Simulation summary

crystal; case; theory; remark; result
BPSG (Si28B6P4O75 model, Si:B:P = 14:3:2); reaction B-O + H2O → B-OH + H-O of one molecule with one B-O bond, at one 1.37 Å bond picked for a low transition state, with the attacked B bonded to 3 O, and the leaving O to 1 B and 1 Si at an angle of 123° to the bond, with the molecule beside it, before it reacts; r2SCAN+rVV10; the glass is a bond-switching model; "Bader charge of the attacked B 2.46 e; Bader charge of the leaving O -1.62 e; Bader charge of the molecule's O -1.40 e; Bader charge of the transferred H 0.67 e"
non-crystalline sp² BN; reaction B-N + NH3 → B-NH2 + H-N of one molecule with one B-N bond, at one 1.51 Å bond picked for a low transition state and for a low product, with the attacked B bonded to 3 N, and the leaving N to 3 B at angles of 105° and 135° to the bond, with the molecule beside it, before it reacts; r2SCAN+rVV10; "the glass is a bond-switching model; the molecule is no longer intact at the start"; "Bader charge of the attacked B 2.28 e; Bader charge of the leaving N -2.15 e; Bader charge of the molecule's N -1.52 e; Bader charge of the transferred H 0.46 e"
amorphous SiBCN with 8 at.% H (Si28B24N54C8H10 model); reaction B-N + H2O → B-OH + H-N of one molecule with one B-N bond, at one 1.44 Å bond picked for a low product, with the attacked B bonded to 2 N and 1 C, and the leaving N to 1 H and 2 B at angles of 104° and 114° to the bond, in the product; r2SCAN+rVV10; the glass is a bond-switching model; "Bader charge of the attacked B 2.19 e; Bader charge of the leaving N -1.58 e; Bader charge of the molecule's O -1.44 e; Bader charge of the transferred H 0.41 e"